{"compound": "K3ReO2C4N4", "space_group": "P-1, #2", "system": "hole-type charge carriers", "method": "r2SCAN + spin-orbit coupling", "remark": "The holes are so heavy that they may hop rather than move in bands, which the calculation assumes", "Seebeck coefficient (1e+18 cm⁻³ doping, 600 K) [μV K⁻¹]": 776, "Seebeck coefficient (1e+19 cm⁻³ doping, 600 K) [μV K⁻¹]": 577, "Seebeck coefficient (1e+20 cm⁻³ doping, 600 K) [μV K⁻¹]": 378, "Seebeck coefficient (1e+21 cm⁻³ doping, 600 K) [μV K⁻¹]": 169}